Computed values

Calculations on Ca3InN3 (Cmcm) with HSE06 yield a calculated lowest direct band-gap energy E_dir of 0.964 eV.
With rev-vdW-DF2, we obtain for the (110) surface of tetragonal ordered PbS0.6Se0.4 (No. 139) (12.0 Å slab) a calculated lowest direct band-gap energy E_dir of 1.221 eV.
Calculations on a sheet of ZrSSe (Pmn21) (1 layer) with LDA yield a calculated lowest direct band-gap energy E_dir of 0.726 eV.
Calculations on the (11-20) surface of Cd2Zn2Se3Te (R3m) (8.4 Å film) with HISS+SOC yield a calculated lowest direct band-gap energy E_dir of 2.470 eV.
Calculations on the (100) surface of monoclinic strontium selenite (No. 11) (12.6 Å slab) with HSE06 yield a calculated lowest direct band-gap energy E_dir of 5.279 eV.
Calculations on a sheet of tetragonal TlCuS (No. 129) (number of layers: 1) with GW (G0W0 from PBEsol) yield a calculated lowest direct band-gap energy E_dir of 1.383 eV.
Calculations on the (100) surface of orthorhombic MgHg2SSe2 (No. 36) (12.7 Å slab) with HSE06 yield a calculated lowest direct band-gap energy E_dir of 2.011 eV.
Calculations on the (010) surface of Hg2Zn2STe3 (Cm) (10.8 Å film) with HSE12 yield a calculated lowest direct band-gap energy E_dir of 1.927 eV.
With GLLB-SC, we obtain for a sheet of rhombohedral ordered GaSe0.5S0.5 (No. 160) (3 monolayers) a calculated lowest direct band-gap energy E_dir of 2.631 eV.
Calculations on the (110) surface of tetragonal Mg5ZnO6 (No. 115) (7.9 Å slab) with HSEsol yield a calculated lowest direct band-gap energy E_dir of 3.561 eV.
Calculations on SrZnBiH (P3m1) with HSE06 yield a calculated lowest direct band-gap energy E_dir of 1.065 eV.
Calculations on the (110) surface of half-Heusler TiRhSb (No. 216) (10.7 Å slab) with HSE06 yield a calculated lowest direct band-gap energy E_dir of 0.641 eV.